{"formula": "2H-MoS₂", "case": "N_S-F_S complex, 2H polytype, at the measured lattice, charge 0, C3v symmetry", "xc": "RPBE", "mean N–Mo distance (defect N to 3 Mo neighbours) [Å]": 1.983, "mean F–Mo distance (defect F to 3 Mo neighbours) [Å]": 2.300}